Computed values

With r²SCAN+rVV10, we obtain for Cr(110) on a HfO2(001) (tetragonal zirconia type) substrate an interlayer distance at the interface of 1.62 Å. Calculations on Sc6In2O [#225] with DFT (r2SCAN) (remark: the crystal is unstable) yield an exothermicity of the reaction with Mg(s) of 0.06 eV per Mg atom. With DFT (r2SCAN), we obtain for YHSe [#194] a V/N of 17 Å^3/atom. With r²SCAN+rVV10, we obtain for Im-3m Cs(111) grown on P63/mmc Co(0001) a W_sep of 1.18 J/m2, a shortest film–substrate distance of 3.24 Å and a work function difference (Cs minus Co) of -3.05 eV. Calculations on the F-43m ZnSe(110)/Ibam SiSe2(110) interface, lattice match 2 with r²SCAN+rVV10 with HSE06 band edges yield a valence-band offset (ZnSe minus SiSe2) of 0.653 eV and a conduction-band offset (ZnSe minus SiSe2) of 0.338 eV. With r²SCAN+rVV10 with HSE06 band edges, we obtain for the I4/mmm Bi2O2Se(103)/P-4m2 AlInP2(100) [zincblende (110)] interface a valence-band offset (Bi2O2Se minus AlInP2) of -0.209 eV and a conduction-band offset (Bi2O2Se minus AlInP2) of -1.45 eV. Calculations on the P-3m1 Pr2O3(0001)/F-43m ZnSe(111)A interface with r²SCAN+rVV10 with HSE06 band edges (remark: 4f levels left out) yield a valence-band offset (Pr2O3 minus ZnSe) of -1.67 eV and a conduction-band offset (Pr2O3 minus ZnSe) of 1.18 eV. With r²SCAN+rVV10, we obtain for P63mc AlN(11-20) grown on I-42d CuBS2(101) a W_sep of 1.33 J/m2, a shortest film–substrate distance of 1.95 Å and a dipole-induced potential shift at the interface of -0.536 eV. Calculations on Ta6CN2 [#149] with rev-vdW-DF2 yield an enthalpy of formation of -0.9 eV atom⁻¹. With r²SCAN+rVV10 with HSE06 band edges, we obtain for Ia-3 Pr2O3(100) with a Fm-3m TiN(100) overlayer (remark: this method failed a lab check: a barrier's change between two metals on one substrate; 4f levels left out) an n-type SBH of 1.32 eV and a p-type SBH of 3.72 eV. Calculations on a dilute alloy of S in Cu with DFT (r2SCAN) yield a d(SFE)/dc of -9.20 mJ/m² per at.%, a γSF of the pure metal of 51.1 mJ/m² and a misfit volume ΔV of 3.91 Å^3. Calculations on the P63mc GaN(11-20)/Pna21 CdP2(100) interface with r²SCAN+rVV10 with HSE06 band edges yield a valence-band offset (GaN minus CdP2) of -1.03 eV and a conduction-band offset (GaN minus CdP2) of 0.0485 eV. With r²SCAN+rVV10, we obtain for Cmcm Y3Ge4(001) grown on Fm-3m SrF2(111) a shortest film–substrate distance of 2.24 Å and a dipole-induced potential shift at the interface of 0.983 eV. With r²SCAN with HSE06 band edges, we obtain for CaSi on Si(111) an n-type SBH of 0.678 eV and a p-type SBH of 0.441 eV. With DFT (r2SCAN), we obtain for Na2ZnSiS4 [#82] a calculated density of 2.52 g cm⁻³, a formation energy with respect to competing phases of 17 meV atom⁻¹ and a cohesive energy per atom of 3.64 eV atom⁻¹. Calculations on the F-43m ZnSe(100)/R-3m CaCN2(01-12) interface with r²SCAN+rVV10 with HSE06 band edges yield a valence-band offset (ZnSe minus CaCN2) of 1.22 eV and a conduction-band offset (ZnSe minus CaCN2) of -1.29 eV.